Simulation summary

Within HSE, the Li-vacancy pair (Li(Ga)–V(N)) in α-gallium(III) nitride (charge 0, spin 1/2, about Cs symmetry, nucleus: Ga with 4 N at 1.93 to 1.98 Å, 3.09 Å from the atom with the most spin, mean of 2 alike) (remark: this charge is never the stable one; rough, as it's sensitive to the k-mesh; the isotropic part lacks core polarization) is found to have a principal ⁶⁹Ga hyperfine value (smallest in size) of 25.8 MHz, a principal ⁶⁹Ga hyperfine value (middle in size) of 26.2 MHz and a principal ⁶⁹Ga hyperfine value (largest in size) of 32.5 MHz.